First-principles data

## NaLiNb2O6 (space group R3), +3.6% biaxial strain in the (0001) plane
GGA-PBE results
calculated smallest direct gap: 3.035 eV